Computed values

We ran r2SCAN+rVV10 on the band of the antisymmetric C-H stretch of CH3 bonded to C (the lower in wavenumber of 2 such; 4 modes per cell) at the reacting site after the step Si-H* + Ir(acac)3 → Si-Ir(acac)2* + Hacac on Si(100)-(2×1), with one H on each dimer atom (1.2 nm² cell) (remark: not checked against measurements; the product may have lower forms) and found that its IR band intensity per simulation cell (electric field along the surface normal) is 8.4 km/mol.

When the wet-etch reaction in which aqueous HF$_2$⁻ breaks the Si-Si bond of silicon modeled as a Si(OH)$_3$-SiH$_2$SiH$_3$ cluster (associative pathway, 3 additional explicit waters, etchant concentration 1 mol/L) is calculated with PBE0-D3(BJ)/SMD//B3LYP-D4 (remark: this method missed its lab check; the change with temperature is unreliable), the log10 k (Eyring, per bond, k in s⁻¹, 80 °C, 1 M etchant) is 3.1.

We ran PBEsol ΔSCF on r2SCAN+rVV10 geometries on an O atom (in C3H9O4Si; bonded to O and C; accepting an H bond from O) of the adsorbed product of the step O-SiMe2(OMe)* + O3 → O-SiMe(OMe)(OOOMe)* (earlier: SiMe2(OMe)2 binds at O-H and loses OMe as MeOH) on α-cristobalite SiO$_2$ (101) with silanol number α$_{OH}$ = 4.9 nm⁻² (single silanols) (surface coverage 0.61 nm⁻²) (remark: not checked against measurements; the product may have lower forms) and found that its O 1s core-level shift (CLS) from O bonded to O in the free O$_3$ molecule is -1.83 eV.

When the etch step *GaCl2 + HCl(g) → *GaCl2-Cl + H (on 1 As), where Cl is shared with Ga (HCl splitting its H-Cl bond; once the site has reacted with 2 HCl) on bare GaAs(110) (1.35 nm² cell) is calculated with transition-state theory on rev-vdW-DF2//r2SCAN+rVV10 (remark: not checked against measurements; the molecule first splits at other atoms), the log₁₀[r(1 Torr, 25 °C)/s⁻¹] for reaction from the gas phase (r per free site) is 3.5, the log₁₀[r(1 Torr, 250 °C)/s⁻¹] for reaction from the gas phase (r per free site) is 3.0, the log₁₀[r(1 Torr, 600 °C)/s⁻¹] for reaction from the gas phase (r per free site) is 3.0, the decimal logarithm of the rate constant for barrier crossing from an intermediate, k in s⁻¹, 25 °C is -2.6, the decimal logarithm of the rate constant for barrier crossing from an intermediate, k in s⁻¹, 250 °C is 4.1 and the decimal logarithm of the rate constant for barrier crossing from an intermediate, k in s⁻¹, 600 °C is 7.6.

We ran HSE06 on r2SCAN geometries on a Zn atom (bonded to 3 O; 2.12 Å from the defect) at an O vacancy holding one H (charge +1; as H on metal; the missing O was bonded to 4 Zn; nearest metals Zn at 1.7 Å, Zn at 1.9 Å, Zn at 2.1 Å, Zn at 2.4 Å and Zn at 3.4 Å) in amorphous Ga-Zn-O with Ga:Zn = 1:2 (remark: such values missed their lab check; a learned potential made the glass) and found that its ⁶⁷Zn quadrupole coupling C_Q (eQV_zz/h) is 46.9 MHz.

We ran transition-state theory on ωB97M-V//r2SCAN+rVV10 on the reaction S-H* + Si2Cl6 → S-Si(SiCl3)Cl2* + HCl (first ligand exchange; SiCl3 = trichlorosilyl) on Ge(100)-(2×1), with one SH and one H on each dimer, and every SH on the same side of the row (1.28 nm² cell) (remark: r2SCAN+rVV10 missed its lab check on barriers) and found that its log10 of the gas-surface reaction rate in s⁻¹ per free site at a reactant gas pressure of 1 Torr and 100 °C is -6.4, its log10 of the gas-surface reaction rate in s⁻¹ per free site at a reactant gas pressure of 1 Torr and 200 °C is -5.2, its log10 of the gas-surface reaction rate in s⁻¹ per free site at a reactant gas pressure of 1 Torr and 300 °C is -4.3, its log10 of the gas-surface reaction rate in s⁻¹ per free site at a reactant gas pressure of 1 Torr and 400 °C is -3.7, its log10(k/s⁻¹) from the adsorbed state at 100 °C is 0.2 and its log10(k/s⁻¹) from the adsorbed state at 200 °C is 2.6.

We ran RPBE//rev-vdW-DF2 on CH$_3$O on Mo(321) with 10.8 preadsorbed F atoms per nm² (simulation cell of 1.11 nm² in the surface plane) (remark: the same calculation in rev-vdW-DF2 missed its lab check on clean surfaces) and found that its formation energy E$_f$ with respect to gaseous CH$_4$, H$_2$O and H$_2$ is 1.08 eV and its coverage-induced change in adsorption energy from the clean surface (positive if weaker) is 1.25 eV.

We ran r2SCAN with half a core hole on a random O atom in amorphous In-Ga-Zn oxide (In:Ga:Zn = 3:1:2) (defect-free) (remark: such values missed their lab check; a learned potential made the glass) and found that its mean O K-edge onset energy of the 5 sites coordinated by 2 In and 1 Zn (at a cross section of 0.25 Mb, 1 eV broadening, aligned to the experimental ZnO peak) is 531.10 eV, its mean O K-edge onset energy of the 4 sites coordinated by 2 In and 2 Zn (at a cross section of 0.25 Mb, 1 eV broadening, aligned to the experimental ZnO peak) is 531.43 eV, its mean O K-edge NEXAFS onset of the 5 sites having 3 In as bonded neighbours (threshold of 0.25 Mb, spectra broadened by 1 eV and calibrated to the experimental peak of ZnO) is 531.16 eV, its mean O K-edge onset energy of the 3 sites coordinated by 3 In and 1 Ga (at a cross section of 0.25 Mb, 1 eV broadening, aligned to the experimental ZnO peak) is 531.39 eV, its mean O K-edge onset energy of the 11 sites coordinated by 3 In and 1 Zn (at a cross section of 0.25 Mb, 1 eV broadening, aligned to the experimental ZnO peak) is 531.59 eV and its site-averaged O K-edge XANES onset energy (7 sites with 1 In, 1 Ga, and 1 Zn nearest neighbors, 0.25 Mb cross-section criterion, 1 eV broadening, energy scale aligned with the measured ZnO peak) is 531.91 eV.

When a regular Ge-Ge bond near the interface of GeO2 on Ge(001) (model 2) (0.0 Å into the Ge from interface 1, total charge 0, reaction: Ge-Ge + HF → Ge-F + H-Ge) is calculated with r2SCAN + transition-state theory with a kT/h prefactor (remark: one path at one site in one model; may include a change elsewhere in the stack; the products have a lower arrangement; not checked against measurements), the log10 of the reverse-reaction rate per second with zero-point vibrational energy correction, 125 °C is -0.4 and the log10 of the reverse-reaction rate per second with zero-point vibrational energy correction, 400 °C is 5.3.

We ran DFT-r2SCAN on Sn on Hf's site next to a vacancy of O in monoclinic HfO2 (P21/c) (charge -2, on the O site with 3 Hf at 2.04 to 2.14 Å) (remark: the vacancy's electrons may be shared out unevenly) and found that its Bader charge of one O atom 5.0 Å from the defect center is -1.29 e.

When a Se-on-O substitution in α-Al$_2$O$_3$ (1×10²⁰ cm⁻³ defects in the +4 charge state, Se displaced on relaxation into an interstitial–vacancy-like pair, without phonon–carrier scattering) is calculated with r2SCAN + T-matrix and Boltzmann transport (remark: this method missed its lab check on dopants that give free carriers; the defect's scattering is probably a little low), the average phonon-defect scattering rate at 2 THz is 3.9 ns⁻¹, the average phonon-defect scattering rate at 3 THz is 54 ns⁻¹, the average phonon-defect scattering rate at 4 THz is 190 ns⁻¹, the average phonon-defect scattering rate at 6 THz is 400 ns⁻¹, the average phonon-defect scattering rate at 8 THz is 370 ns⁻¹ and the average phonon-defect scattering rate at 12 THz is 300 ns⁻¹.

We ran optB88-vdW//rev-vdW-DF2 on the reaction Ti(HCl)(NH2)CpCl* → Ti(NH2)CpCl* + HCl* on N/Ti-terminated TiN(100) (remark: the same calculation in rev-vdW-DF2 missed its lab check; close to its periodic image, so may depend on the cell's size; a reactant or product has no intact minimum) and found that its activation barrier relative to the adsorbed reactant is 0.10 eV.

We ran DFT-r2SCAN on an O atom (bonded to 3 In and 1 Ga; 2.54 Å from the defect) at interstitial H (charge +1; as a hydroxyl; nearest metals Ga at 2.4 Å, Ga at 2.5 Å, In at 2.6 Å, In at 2.6 Å and In at 2.7 Å) in amorphous In-Ga-O with In:Ga = 1:1 (remark: such values missed their lab check; a learned potential made the glass; the sign means little, as η is near 1) and found that its NQCC C_Q for ¹⁷O is -2.44 MHz and its electric-field-gradient (EFG) asymmetry η is 0.90.

When a Sc–B defect pair (Sc$_{Mg}$–B$_{Mg}$) in rock-salt MgO (charge +2, Cs symmetry, local vibrational mode: the 2nd highest of 4) is calculated with DFT-r2SCAN (remark: its lab check passed, but had no case like this), the ω$_{harm}$ is 1144 cm⁻¹, the harmonic local-mode frequency with boron-10 substituted for the defect's boron-11 atom is 1186 cm⁻¹ and the ω$_{harm}$ (¹⁶O→¹⁸O, one O at 1.41 Å from defect B) is 1136 cm⁻¹.

We ran r2SCAN+rVV10 on the reaction H(g) → H(surface) on initially bare Co(0001), after adsorbing 6.3 H per nm² (0.63 nm² cell) (remark: this method missed its lab check) and found that its mean reaction energy between zero coverage and this coverage is -2.96 eV.

When CH3C(O)CHCCH2 adsorbed on Si-terminated IrSi(011) (axes b < a < c) precovered with 15.3 Si per nm² (1.57 nm² cell) is calculated with rev-vdW-DF2 (remark: this method missed its lab check on clean surfaces; the surface itself rearranges; the layer is metastable), the surface binding energy of the adsorbate, E$_b$ (negative if bound) is -3.26 eV and the coverage-induced change in adsorption energy from the clean surface (positive if weaker) is -0.32 eV.

We ran r2SCAN+rVV10 on rescaled rev-vdW-DF2 geometries on the Si-terminated (112) slab of tetragonal MoSi$_2$ with Sc substituted at one Si site 0.5 Å below the surface (off-site relaxation of Sc) (remark: the same calculation in rev-vdW-DF2 missed its lab check on pure metals) and found that its substitution energy of Sc for Si relative to bulk Sc and bulk Si is -0.98 eV and its solute segregation energy (zero at the corresponding site 4.4 Å deep, negative where this site is more stable) is -1.88 eV.

When C segregated at the Σ5 (210)[001] symmetric tilt grain boundary in fcc Ag (0.75 nm² per solute atom) is calculated with RPBE (remark: only its sign in r2SCAN was checked against measurements), the effect of solute on work of separation, per solute atom, Rice-Wang (positive = cohesion-enhancing, negative = embrittling), ground-state solute site on either fracture surface is -0.04 eV.

When an In atom (with a share of the trapped electrons; neighbours O at 2.17, 2.19, 2.20 and 2.25 Å; nearest metal In at 2.94 Å; 1.91 Å from the defect) at an O vacancy holding one H (charge -1; as H on metal; the missing O was bonded to 2 In and 1 Ga; nearest metals In at 1.9 Å, In at 1.9 Å, Ga at 1.9 Å, In at 3.3 Å and Ga at 3.5 Å) in amorphous In-Ga-O with In:Ga = 1:2 is calculated with LAK ΔSCF on r2SCAN geometries (remark: not checked against measurements; a learned potential made the glass; metals trap two of the electrons, and in HSE06 such forms are almost never as stable as charge +1; without the cell's charged background, about 0.2 eV higher per unit of positive charge), the E$_B$(In 3d) − ⟨E$_B$(In 3d, defect-free film)⟩ is -0.31 eV.

When interstitial Si in ordered AlSb$_{0.75}$As$_{0.25}$ (P$\bar{4}$3m, no. 215) (alloy with ordered site occupancies) is calculated with DD-RSH-CAM (remark: a lower state may be missing; a further charge may be stable; this method missed its lab check), the highest stable charge state is 2 e.

We ran RPBE//rev-vdW-DF2 on the reaction Ir(acac)(CO)2(g) + B2H6(g) → Ir(s) + 3/2 C2H4(g) + 4 CO(g) + 1/2 H2(g) + 2 BH3(g) (acac: acetylacetonate) (remark: this method missed its lab check, putting depositions too far uphill) and found that its electronic contribution to the reaction energy is 6.07 eV, its reaction Gibbs energy at 200 °C with all gaseous species at partial pressures of 1 bar is 1.10 eV, its reaction Gibbs energy at 300 °C with all gaseous species at partial pressures of 1 bar is 0.20 eV and its reaction Gibbs energy at 400 °C with all gaseous species at partial pressures of 1 bar is -0.69 eV.

When Re solute in Mo$_2$C (Pbcn, no. 60) (Δμ$_i$ ≤ 0 and vacancy E$_f$ ≥ 0 as the only bounds on the rich limits, no limits from other compounds) is calculated with RPBE on r2SCAN geometries (remark: the same calculation in r2SCAN missed its lab check), the equilibrium activation energy for diffusion by the Mo vacancy mechanism, relative to its most stable site (Mo-rich limit) is 4.96 eV and the activation energy for Mo-vacancy-mediated diffusion at equilibrium under C-rich conditions, referenced to the most stable site is 4.68 eV.

We ran LAK on r2SCAN geometries on a Zn atom (neighbours O at 1.94, 1.98 and 2.03 Å; H at 1.68 Å; nearest metal Zn at 2.90 Å; 1.68 Å from the defect) at an O vacancy holding two H (charge 0; as two H on metals; the missing O was bonded to 4 Zn; nearest metals Zn at 2.0 Å, Zn at 2.1 Å, Zn at 2.4 Å, Zn at 2.8 Å and Zn at 2.9 Å) in amorphous Ga-Zn oxide (Ga:Zn = 1:5) (remark: such values missed their lab check; a learned potential made the glass; includes a lasting rearrangement of the glass) and found that its ⁶⁷Zn quadrupole coupling C_Q (eQV_zz/h) is -16.5 MHz and its electric-field-gradient (EFG) asymmetry η is 0.35.

We ran DFT-PBEsol on a Ti vacancy in a stack of monoclinic HfO2(001) between TiN(111) electrodes (in the terminating plane of the electrode at interface 1, site with 1 Hf, 3 N and 1 O bonded neighbors, sheet density 6.3×10¹³ cm⁻²) (remark: one site in one model; the defect moves or rebonds away from this site; not checked against measurements) and found that its E$_f$ at the electrode's Fermi level vs. hcp Ti is 2.18 eV.

When an unsupported nanowire of diameter 0.47 nm with its axis along [110], made of TiAl$_3$ (I4/mmm, no. 139) (Strukturbericht D0_22, Al$_4$Ti$_2$ (6 atoms per repeat), competing spin-polarized configuration, peak local moment 0.91 μB, net magnetization 1.84 μB) is calculated with PBEsol on rescaled r2SCAN geometries (remark: not checked against measurements; partly reconstructed from the ideal cut; another spin state competes), the Sharvin conductance per unit area for current along the wire axis at 300 K is 0.681 ×10¹⁵ S/m².

When TiO$_2$:Dy,Ta (rutile, 1 Dy_Ti + 1 Ta_Ti in 16 f.u.) (lowest-energy configuration found, relaxed to zero stress, space group Cm, parent rutile axes with a ≤ b) is calculated with DFT (LDA) (remark: the same calculation in PBEsol on the r2SCAN+rVV10 structure missed its lab check; the rutile cell can't hold a distortion that may lower it), the electronic contribution to the permittivity along a is 7.06, the ion-clamped dielectric constant along b is 7.06 and the high-frequency dielectric constant along c is 8.29.

We ran LAK on r2SCAN geometries on a Ga atom (bonded to 5 O; 3.86 Å from the defect) at an O vacancy (charge +2; the missing O was bonded to 3 Ga; nearest metals Ga at 1.6 Å, Ga at 2.3 Å, Ga at 3.0 Å, Ga at 3.2 Å and Ga at 3.3 Å) in amorphous In-Ga-Zn oxide (In:Ga:Zn = 1:4:1) (remark: such values missed their lab check; a learned potential made the glass; includes a lasting rearrangement of the glass) and found that its ⁷¹Ga QCC (C_Q) is 22.6 MHz.

When a surface O atom (bonded to H and Zn, and to Al of the adsorbate; donating an H bond to O; 0.5 Å above the adsorbate-free surface's top heavy atom) beside the adsorbed product of the step O-H* + AlMe2(OiPr) → O-AlMe(OiPr)* + CH4 on hydroxylated (0001) surface of wurtzite ZnO with 5.6 bridging OH groups per nm² (surface coverage 0.92 nm⁻²) is calculated with PBEsol ΔSCF on r2SCAN+rVV10 geometries (remark: its lab check passed, but had no case like this; the slab has an unscreened polarization field; the slab's own field lowers the top's lines by roughly 0.2 eV against the substrate's; the product may have lower forms), the binding energy E$_b$ of the oxygen 1s level with respect to the vacuum level of the surface without adsorbates (calibrated to one measured line) is 534.46 eV and the ΔBE(O 1s) vs. the substrate peak is 0.94 eV.

When an O atom (bonded to 3 In and 1 Zn at 2.10 to 2.45 Å) in amorphous In-Zn-O with In:Zn = 1:2 (no defects, quench #6) is calculated with DFT-r2SCAN (remark: such values missed their lab check; a learned potential made the glass), the NQCC C_Q for ¹⁷O is 3.83 MHz and the electric-field-gradient (EFG) asymmetry η is 0.70.

We ran HSEsol on a Ta–Ga defect pair (Ta$_{Sn}$–Ga$_{Sn}$) in rutile SnO$_2$ (P4$_2$/mnm, no. 136) (most favourable atomic arrangement for each defect charge) (remark: not checked against measurements) and found that its relaxation volume of the defect with charge 0 is -6.5 Å3, its dE_f/dε for biaxial strain in the (001) plane, tension positive, q = 0 is 73 meV/% and its slope of defect formation energy vs. axial tensile strain, uniaxial stress in the [100] direction, q = 0 is 15 meV/%.

We ran PW6B95-D3(BJ)//ωB97X-D3(BJ) on the gas-phase oxidative addition Rh(CH2CHCH2)(CO)2 + CH3OH → RhH(CH2CHCH2)(CH3O)(CO)2 (remark: the same calculation in ωB97M-V missed its lab check on transition metals' reaction enthalpies; the path may end in a higher isomer of the product) and found that its Δ$_r$H(298 K) is 97.8 kJ mol⁻¹.

When [Mn(C$_6$H$_4$O$_2$)$_2$(H$_2$O)]2- (solvent: water) (trigonal bipyramidal, sextet, ligand bound by 4 phenolic O; ligand, in any protonation state: catecholate) is calculated with ωB97M-V/SMD//B3LYP-D4 with 12 explicit outer waters, the combined IAO charge of all outer-sphere H2O molecules is -0.66 e.